Computed values

BLYP gives the (11-20) facet of V₂GaC in R-3m, rhombohedral (8.7 Å thick layer) (remark: doubtful: it includes the strain energy of another functional's geometry) a specific surface energy of 2.01 J m-2.
HSE06 gives a (10-10) slab of Be₂Re (roughly 11 angstroms thick) a calculated Eg of 0.00 eV.
HSE06 gives the point defect N(S) (6-fold site) in PbSnS₂ in R3m, rhombohedral (1 of 14 replaced) (remark: doubtful: it includes the strain energy of another functional's geometry) a ΔE_sub of 3.57 eV.
LDA gives the point defect Au(Pd) (site 1 of 4) in CoPdNi in P3m1, trigonal (x_Au = 25%) (remark: doubtful) a total magnetic moment per cell of 10.15 μ_B.
r2SCAN gives LaCuAg₃Si₂ in Pm, monoclinic a crystal density of 7.567 g cm⁻³, a ⟨dNN⟩ of 2.592 Å, an average distance between Ag and its 2 nearest neighbours of 2.565 Å and an average distance between Cu and its 2 nearest neighbours of 2.431 Å.
Stillinger-Weber (force field) predicts that Cd₃Zn₂Se₂Te₃ in Imm2, orthorhombic has a lowest zone-center optical phonon frequency (negative if imaginary) of 42.39 cm-1.
PET-OMat-S (machine-learned potential) gives CaSiN2 in I-42d a G_VRH of 67.12 GPa, a Young's modulus (Voigt–Reuss–Hill average) of 172.6 GPa, a stiffness matrix element C11 of 312.6 GPa, a stiffness matrix element C12 of 62.58 GPa, a stiffness matrix element C13 of 112.2 GPa and a stiffness matrix element C33 of 122.6 GPa.
PET-OMat-S (machine-learned potential) predicts that the point defect Inᵢ (q = 0) in Sc₃Ru₂In₃ in P31m, trigonal (24-atom supercell, elemental reference states) has a formation enthalpy of 1.73 eV.
WC predicts that Ta substituting for Ti in TiNiGe in P4/nmm (1 in 8) has a D(E) averaged from about 0.4 eV below to about 0.4 eV above EF of 0.590 states/eV per atom.
r2SCAN+D3(BJ) gives MgIrZn in Imma (remark: doubtful: it includes the strain energy of another functional's geometry) an E_form of -0.38 eV atom⁻¹.
r2SCAN predicts that the (010) facet of Sr₃NiAg in C2/m, monoclinic (8.2 Å thick layer) has a ⟨dNN⟩ of 2.831 Å, a z_max − z_min of the slab's atomic positions of 6.897 Å and a shortest nearest-neighbor distance of 2.272 Å.
LDA predicts that the (11-20) surface of InAl3As2Sb2 in R3m (6.4 Å film) (remark: doubtful: it includes the strain energy of another functional's geometry) has a specific surface energy of 0.74 J m-2.
r2SCAN gives the (10-10) facet of BaPdAg₂In₄ in R-3m, rhombohedral (4.0 Å thick layer) a ⟨dNN⟩ of 2.814 Å, a z_max − z_min of the slab's atomic positions of 5.051 Å and a shortest nearest-neighbor distance of 2.626 Å.
MACE-MPA-0 (machine-learned potential) gives Cu₂ZnGa₂Se₅ in Cm, monoclinic a G_VRH of 25.26 GPa, a Young's modulus (Voigt–Reuss–Hill average) of 66.15 GPa, a maximum phonon frequency at Γ (simulation cell) of 245.1 cm-1, a Voigt-Reuss-Hill Poisson ratio ν_VRH of 0.309, a polycrystalline longitudinal sound velocity of 4.169 km/s and a speed of sound (shear waves, polycrystal) of 2.190 km/s.
HSE06 gives the (100) facet of BeZnS₂ in Pmn2₁, orthorhombic (10.8 Å thick layer) a calculated Eg of 4.15 eV.
PET-MAD-S 1.6 (machine-learned potential) predicts that Al₃BP₄ in Cm, monoclinic has a compression modulus of 94 GPa.
r2SCAN+D4 gives Na substituting for Ca in Ca4Bi6O13 in Pm (1 in 8) a total magnetic moment per cell of 1 μ_B and a maximum atom-resolved spin moment of 0.221 μ_B.
r2SCAN gives the point defect Bᵢ (q = 0) in Pt₅ZnAs in P4/mmm, tetragonal (28-atom supercell) a maximum host-atom displacement Δr_max of 0.298 Å.
r2SCAN predicts that the (110) facet of TaNbWRu in F-43m, cubic (4.5 Å thick layer) has a ⟨dNN⟩ of 2.582 Å, a z_max − z_min of the slab's atomic positions of 2.137 Å and a shortest nearest-neighbor distance of 2.567 Å.
AM05 predicts that the (010) facet of LaPd₈In₂ in P-1, triclinic (18.5 Å thick layer) has a D(E) averaged from about 0.2 eV below to about 0.2 eV above EF of 0.418 states/eV per atom.
r2SCAN+SOC gives BaPdAs in P-6m2, hexagonal a D(E) averaged from about 0.2 eV below to about 0.2 eV above EF of 0.575 states/eV per atom and an average Fermi velocity of 4.795 10⁵ m/s.
SevenNet-l3i5 (machine-learned potential) predicts that TaNi₂Al₃ in P4/mmm, tetragonal has an average volume per atom of 13.5 Å^3/atom.
SevenNet-0 (machine-learned potential) gives Hg₄Zn₃Cd₃S₆Te₄ in Cm, monoclinic an E_form of -0.39 eV atom⁻¹.
PBEsol predicts that Co₅Pt₃Ge₄ in Pm, monoclinic has a D(E) averaged from about 0.4 eV below to about 0.4 eV above EF of 0.762 states/eV per atom, an electron spin polarization in an energy window around EF of -36.18 % and a maximum atom-resolved spin moment of 0.960 μ_B.